an isolated pair of neutral He and B atoms, lowest electronic state found, relative to the separate atoms by scalar-relativistic MP2 (remark: not checked against measurements) => V(r = 2 Å) 0.289 eV, V(r = 2.2 Å) 0.150 eV, V(r = 2.4 Å) 0.073 eV, V(r = 2.6 Å) 0.033 eV
two-atom system of uncharged Rb and Ag in free space, lowest state found, referenced to the free atoms by scalar-relativistic ωB97M-V (remark: not checked against measurements) => V(r = 2.2 Å) 0.642 eV, V(r = 2.4 Å) -0.451 eV, V(r = 2.6 Å) -1.050 eV
two-atom system of uncharged Y and Pt in free space, lowest state found, referenced to the free atoms by scalar-relativistic r²SCAN (remark: not checked against measurements) => V(r = 0.8 Å) 650.7 eV, V(r = 0.9 Å) 391.1 eV, V(r = 1 Å) 237.2 eV
two-atom system of uncharged W and Tl in free space, lowest state found, referenced to the free atoms by scalar-relativistic Hartree-Fock (remark: not checked against measurements; lacks spin-orbit coupling, which matters here) => V(r = 2 Å) 7.009 eV, V(r = 2.2 Å) 3.007 eV, V(r = 2.4 Å) 1.132 eV, V(r = 2.6 Å) 0.313 eV
isolated system of two neutral fluorine atoms, lowest state found, referenced to the free atoms by scalar-relativistic CCSD(T) (remark: not checked against measurements) => V(r = 0.3 Å) 862.2 eV, V(r = 0.35 Å) 597.4 eV, V(r = 0.4 Å) 418.8 eV, V(r = 0.5 Å) 211.8 eV, V(r = 0.6 Å) 109.9 eV, V(r = 0.7 Å) 56.76 eV
two-atom system of uncharged Sb and Xe in free space, lowest state found, referenced to the free atoms by scalar-relativistic Hartree-Fock (remark: not checked against measurements) => V(r = 0.8 Å) 806.7 eV, V(r = 0.9 Å) 517.6 eV, V(r = 1 Å) 335.2 eV, V(r = 1.1 Å) 222.2 eV, V(r = 1.2 Å) 151.7 eV, V(r = 1.3 Å) 106.2 eV
an isolated pair of neutral Na and Cd atoms, lowest electronic state found, relative to the separate atoms by scalar-relativistic ωB97M-V (remark: not checked against measurements) => V(r = 1.1 Å) 62.17 eV, V(r = 1.2 Å) 40.36 eV, V(r = 1.3 Å) 26.71 eV, V(r = 1.4 Å) 18.09 eV, V(r = 1.5 Å) 12.57 eV, V(r = 1.6 Å) 8.897 eV
an isolated pair of neutral Zr and Sn atoms, lowest electronic state found, relative to the separate atoms by scalar-relativistic Hartree-Fock (remark: not checked against measurements) => V(r = 0.3 Å) 11673.5 eV, V(r = 0.35 Å) 8030.1 eV, V(r = 0.4 Å) 5525.2 eV, V(r = 0.45 Å) 3932.8 eV, V(r = 0.5 Å) 2900.3 eV, V(r = 0.6 Å) 1682.2 eV
isolated system of two neutral technetium atoms, lowest state found, referenced to the free atoms by scalar-relativistic ωB97M-V (remark: not checked against measurements) => V(r = 0.3 Å) 10919.8 eV, V(r = 0.35 Å) 7470.9 eV, V(r = 0.4 Å) 5238.3 eV, V(r = 0.45 Å) 3678.9 eV, V(r = 0.5 Å) 2666.7 eV, V(r = 0.6 Å) 1511.5 eV
an isolated pair of neutral In and Hg atoms, lowest electronic state found, relative to the separate atoms by scalar-relativistic r²SCAN (remark: not checked against measurements) => V(r = 1.5 Å) 40.14 eV, V(r = 1.6 Å) 26.19 eV, V(r = 1.8 Å) 11.02 eV, V(r = 2 Å) 4.413 eV, V(r = 2.2 Å) 1.544 eV, V(r = 2.4 Å) 0.328 eV
two-atom system of uncharged P and Sb in free space, lowest state found, referenced to the free atoms by scalar-relativistic PBE0 (remark: not checked against measurements) => V(r = 0.25 Å) 8121.3 eV, V(r = 0.3 Å) 5420.1 eV, V(r = 0.35 Å) 3742.8 eV, V(r = 0.45 Å) 1903.3 eV, V(r = 0.5 Å) 1415.1 eV, V(r = 0.6 Å) 837.9 eV
two-atom system of uncharged Cl and Mn in free space, lowest state found, referenced to the free atoms by scalar-relativistic PBE0 (remark: not checked against measurements) => V(r = 1.8 Å) -1.731 eV, V(r = 2 Å) -3.363 eV
an isolated pair of neutral He and Xe atoms, lowest electronic state found, relative to the separate atoms by scalar-relativistic r²SCAN (remark: this method missed its lab check on noble gases' repulsion below 80 eV) => V(r = 0.8 Å) 70.06 eV, V(r = 0.9 Å) 47.16 eV, V(r = 1 Å) 33.11 eV, V(r = 1.1 Å) 24.10 eV, V(r = 1.2 Å) 17.93 eV, V(r = 1.3 Å) 13.47 eV
an isolated pair of neutral As and I atoms, lowest electronic state found, relative to the separate atoms by scalar-relativistic r²SCAN (remark: not checked against measurements) => V(r = 0.3 Å) 10342.0 eV, V(r = 0.35 Å) 7017.4 eV, V(r = 0.4 Å) 4927.6 eV, V(r = 0.45 Å) 3467.5 eV, V(r = 0.5 Å) 2511.0 eV, V(r = 0.6 Å) 1423.1 eV
two-atom system of uncharged Ru and Pd in free space, lowest state found, referenced to the free atoms by scalar-relativistic Hartree-Fock (remark: not checked against measurements) => V(r = 0.8 Å) 557.6 eV, V(r = 0.9 Å) 327.8 eV, V(r = 1 Å) 198.5 eV, V(r = 1.1 Å) 122.9 eV, V(r = 1.2 Å) 77.71 eV, V(r = 1.3 Å) 50.31 eV
two-atom system of uncharged Ar and Y in free space, lowest state found, referenced to the free atoms by scalar-relativistic Hartree-Fock (remark: not checked against measurements) => V(r = 0.25 Å) 7701.3 eV, V(r = 0.3 Å) 5051.9 eV, V(r = 0.35 Å) 3521.2 eV, V(r = 0.4 Å) 2521.8 eV, V(r = 0.45 Å) 1792.0 eV, V(r = 0.5 Å) 1308.5 eV